According to GGA-PBEsol, Sn₃ZnTe₄ in Pm-3m (remark: doubtful: the cell and its end members may not have kept one structure) has an energy relative to the composition-weighted average of SnTe and ZnTe in their Fm-3m forms of 38.14 meV atom⁻¹.